Crystal	Case	Method	Remark	QTAIM charge of the reacting O atom at the transition state [e]	QTAIM charge of the reacting H atom at the transition state [e]	QTAIM charge of the reacting Hf atom at the transition state [e]	QTAIM charge of the reacting C atom at the transition state [e]
amorphous HfO2 with 6.7×10¹⁴ OH/cm²	reaction O-H* + Hf(MeCp)2Me2 → O-Hf(MeCp)2Me* + CH4 (Hf(MeCp)2Me2 = dimethylbis(methylcyclopentadienyl)hafnium) at a full inhibitor layer of acetylacetone (enol) (bound by Hacac + OH* → C5H7O2* + H2O; 3.3 per nm²), less one molecule per cell,, 1.19 nm² cell	r²SCAN+rVV10	a surface atom is drawn up, over an unknown barrier; an unconfirmed saddle; one patch of a glass that a learned potential made	-1.29	0.46	2.23	-0.45